Computed values

At the DFT (r2SCAN) level, an O atom (bonded to 1 In and 2 Zn; 3.46 Å from the defect) at an O vacancy (charge 0; the missing O was bonded to 1 In, 1 Ga and 2 Zn; nearest metals Ga at 1.7 Å, In at 1.8 Å, Zn at 2.5 Å, Zn at 2.6 Å and Ga at 3.4 Å) in amorphous InGaZnO4 generated with a cooling rate of 270 K/ps (remark: not checked against measurements; a learned potential made the glass; with the core hole its sign may differ) shows an initial-state O 1s core-level binding energy shift relative to the O average in the defect-free film of 0.01 eV and a defect-induced initial-state shift in the O 1s binding energy of the same atom of 0.21 eV.

At the rev-vdW-DF2//r²SCAN+rVV10 level, (cyclopentadienyl)tris(dimethylamido)hafnium adsorbed on a full inhibitor layer of trimethoxy(phenyl)silane (bound by SiPh(OMe)3 + H* → SiC8H11O2* + CH4O; 2.1 per nm²), less one molecule per cell, on a-SiO2 with a surface OH coverage of 4.1 per nm² (lateral cell area: 1.45 nm²) (remark: not checked against measurements; one patch of a glass that a learned potential made; the reference layer relaxed to a lower form; the slab has a lower form) shows an energy change on adsorption of the intact molecule (negative if bound) of -1.00 eV.